Computed values

- single Rh adatom at a close-packed step of V(110): transition-state theory on r²SCAN+rVV10 with PBEsol's prefactor (remark: this method missed its lab check on barriers; the adatom is metastable, as it's lower once it enters or rearranges the surface) k_hop,down per path (T = 25 °C) 1.2e-15 s⁻¹, k_hop,down per path (T = 100 °C) 3.4e-10 s⁻¹, k_hop,down per path (T = 250 °C) 0.00057 s⁻¹, k_hop,down per path (T = 400 °C) 1.6 s⁻¹
- Ru(CH3)Cl3* + H* → RuCl3* + CH4* step on the (110) surface of RuAl with mixed Al/Ru termination: harmonic transition-state theory on rev-vdW-DF2 (remark: this method missed its lab check on barriers; the saddle is only one stage's, and another may be higher; DFT didn't follow the whole path) lg(kf/s⁻¹) at 200 °C, site-normalised, unit coverages 3.3, lg(kf/s⁻¹) at 300 °C, site-normalised, unit coverages 5.1, lg(kf/s⁻¹) at 400 °C, site-normalised, unit coverages 6.4, log10 of the site-normalized backward rate constant in s⁻¹ at unit coverages, 300 °C 8.6
- slab model of the monoclinic ZrO2 (001) surface (P21/c, free-standing, 6 cation layers), 2×1 cell, bare, doped with 1 Mg for Zr and 1 O vacancy per 54 Å² cell, dopants in the middle layers: LDA on r²SCAN+rVV10 geometries (remark: not checked against measurements; the doped film is only metastable) Mg incorporation energy from rock salt MgO with monoclinic ZrO2 formed 1.451 eV per Mg, unsigned change in vacuum-level step relative to the undoped film 0.23 eV
- cleavage of CH3CHCH2NCH3* into CH3CHCHNCH3* and H* on the Al/Cu-terminated (101) surface of θ-phase CuAl2: harmonic transition-state theory on RPBE//rev-vdW-DF2 (remark: the surface itself rearranges) log10 of the rate constant of the forward reaction in s⁻¹ at 200 °C 4.3, log10 of the rate constant of the forward reaction in s⁻¹ at 300 °C 6.0, log10 of the rate constant of the forward reaction in s⁻¹ at 400 °C 7.2